We ran MACE-MPA-0 (machine-learned potential) on TaTi2Al6 (No. 21) and found that its enthalpy of formation is -0.20 eV per atom.

We ran DFT-PBE on a 2D slab of Hf2TiSnS8 (in-plane uniaxial ε = +0.5%, ⊥ shortest lattice translation) and found that its computed smallest direct gap is 0.936 eV.

We ran DFT-PBEsol on a 2D slab of WSeTe (remark: without LO-TO splitting) and found that its highest optical phonon frequency at Γ is 283 cm-1.

When In2Ga6TeSe7 (No. 156) (strained +5.4% in shear between [1-100] and [0001]) is calculated with PBE+D3(BJ), the directionally averaged hole effective mass (harmonic mean) is 0.148 mₑ, the E_strain is -0.547 meV per atom and the shear stress component is -0.146 GPa.

When GaAlN2O8 (No. 5) is calculated with DFT-PBE (remark: without LO-TO splitting), the highest optical phonon frequency at Γ is 976 cm-1.

When NaLiCu2Se2 (Immm) (+1% biaxial strain in the (001) plane) is calculated with PET-OMat-S+D3(BJ) (machine-learned potential), the V/N is 23.8 Å3/atom.

We ran PET-OMat-S (machine-learned potential) on In2As2AlP5 (No. 160) and found that its lowest optical phonon frequency at Γ (imaginary shown as negative) is 41.02 cm-1.

We ran DFT-PBEsol on rock salt lead monoselenide (No. 225) and found that its longitudinal sound speed in the polycrystalline material is 3.357 km s⁻¹, its transverse elastic wave velocity in the polycrystal is 1.904 km s⁻¹ and its elastic-constant Debye temperature TD is 206.8 K. Measurements on it find a longitudinal speed of sound of 3220 m/s (NaCl type), a transverse speed of sound of 1750 m/s, or 1.75 km/s (300 K, ultrasonic pulse-echo) and a Debye temperature of 138 K (200 K, calorimetric).

We ran SevenNet-0 (machine-learned potential) on Hf2GeSi3 (No. 5) and found that its bulk modulus B0 is 131 GPa.

When LaAl6 (No. 221) is calculated with WC, the V/N is 31.4 Å3/atom.

We ran DFT-PBEsol on ZnCdC2O6 (No. 148) and found that its enthalpy of formation is -1.46 eV per atom.

When GaAl5Sb6 (No. 156) is calculated with DFT (r2SCAN), the directionally averaged hole effective mass (harmonic mean) is 0.169 mₑ.